First-principles data

We ran r2SCAN+rVV10 on MeSO3H adsorbed on Si(100)-(2×1), with one OH and one H on each dimer, and every OH on the same side of the row (coverage 0.85 per nm², reacted: split into CH4SO2 (unbound) and O (on Si), 1 S-O bond opened) (remark: not checked against measurements; other products may be lower) and found that its reactive adsorption energy E_ads vs. gas-phase adsorbate (more negative = stronger binding) is -2.46 eV.

When the gas-phase ion-pair formation e⁻ + SiI(NMe2) → Si(NMe2)⁺ + I⁻ + e⁻ is calculated with B2GP-PLYP-D3(BJ)//ωB97X-D3(BJ) (remark: not checked against measurements), the thermochemical threshold Eth(0 K) is 6.45 eV.

We ran RPBE//r2SCAN+rVV10 on the reaction Co* + 2 Cl* + CH3CN(g) → Co vacancy + CoCl2(CH3CN)(g) at a top Co atom (originally bonded to 5 Cl) on CoCl2 (10-14) surface (1.49 nm² surface cell) (remark: not checked against measurements) and found that its energy change of the overall reaction per etched atom is 0.16 eV.

When a Hf atom (in CH4Cl2HfN; bonded to N and 2 Cl, and to 2 O of the surface) of the adsorbed product of the step O-HfCl3* + MeNH2 → O-HfCl2(NHMe)* + HCl (earlier: HfCl4 binds at O-H and loses Cl as HCl) on (101) face of alpha-cristobalite SiO2 carrying 4.9 hydroxyls per square nanometre as single silanols (coverage 0.61 × 10¹⁴ cm⁻²) is calculated with r2SCAN on r2SCAN+rVV10 geometries (remark: the product may have lower forms), the Hf Bader charge (ground state) is 2.48 e, the final-state Bader charge of Hf, including the core-hole charge is 2.54 e and the Bader electrons gained by the adsorbate upon core-hole creation (overestimates the charge transfer) is 0.29.

When Cu on Si's site in Si2N2O (Cmc21) (charge 0, spin 3/2, about C1 symmetry, nucleus: Cu with 1 O at 1.81 Å and 3 N at 1.87 to 1.89 Å, part of the defect and with the most spin) is calculated with PBEsol on HSE06 geometries, the local spin population from Voronoi analysis is 0.890 electrons.

When a free-standing (0001) slab, 1.75 nm thick, of molybdenum phosphide (P-6m2) (11 atomic layers, Mo-terminated on both sides, ordered F adlayer of 5.5 atoms/nm² on the top surface) is calculated with r²SCAN (remark: this method missed its lab check on elements' work functions), the WF (avg. of top and bottom faces) is 4.43 eV.

We ran ωB97X-D3(BJ) on gaseous TaO⁻ (triplet, anion of: tantalum monoxide) and found that its Hirshfeld charge of the tantalum atom is -0.48 e, its Hirshfeld charge of the oxygen atom is -0.52 e, its spin population (Hirshfeld) of the tantalum atom is 2.03 and its spin population (Hirshfeld) of the oxygen atom is -0.03.

We ran r2SCAN+rVV10 on the reaction Ru(dmbd)(CO)2* + H2 → RuH(CO)2(dmbd·H)* (and then RuC8H12O2 leaves to the gas) on amorphous TiO2 surface with OH groups at a density of 4.1 nm⁻², following the adsorption step Ru(DMBD)(CO)3 → Ru(DMBD)(CO)2* + CO (1.46 nm² supercell) (remark: one patch of a glass that a learned potential made) and found that its r(H–C) for the bond formed, product structure is 1.15 Å and its r(Ru–H) for the bond formed, product structure is 1.62 Å.

We ran HSE06 on r2SCAN+rVV10 geometries on Hf0.5Zr0.5O2 with the monoclinic P21/c structure and 6.25% cationic substitution by Ge (film constrained in plane to the (111) net of the polar phase, biaxially strained by +2%, own lowest-energy orientation, alloy modeled by one Hf15Zr15Ge2O64 SQS) (remark: not checked against measurements) and found that its offset of the highest occupied level from that of the polar Pca2_1 film, aligned at the anions is 0.09 eV and its conduction band minimum relative to that of the polar Pca21 film (aligned at the anions) is -0.25 eV.

We ran rev-vdW-DF2 on RuO3(OH)(a) + H(a) → RuO3(a) + H2O(a) on RuAl(100) (Al-terminated) (remark: this method missed its lab check; a much lower path may exist; probably too high; only an estimate, as no saddle converged) and found that its Ea relative to separately adsorbed reactants is 2.24 eV.

We ran r²SCAN on As substituting for Si at the (110) stacking fault in molybdenum disilicide (I4/mmm) (one half-crystal displaced by 1/4[1-11] relative to the other) and found that its Bader charge on As at the site closest to the fault plane is -0.55 e, its nearest-neighbor distance of As on the site nearest the fault plane is 2.569 Å, its arsenic Bader net charge away from the fault (bulk-like site) is -0.54 e, its shortest interatomic distance to As at a site far from the fault is 2.602 Å and its ΔV_rel at a site remote from the fault plane is 2.8 Å3.

When an O atom (bonded to 1 In, 2 Ga and 1 Zn; 2.98 Å from the defect) at an O vacancy (charge 0; the missing O was bonded to 1 In, 1 Ga and 1 Zn; nearest metals Zn at 1.7 Å, Ga at 1.7 Å, In at 2.5 Å, Ga at 2.6 Å and In at 2.9 Å) in InGaZnO4 with an amorphous structure is calculated with LAK on r2SCAN geometries (remark: such values missed their lab check; a learned potential made the glass; includes a lasting rearrangement of the glass), the ¹⁷O C_Q is 2.08 MHz.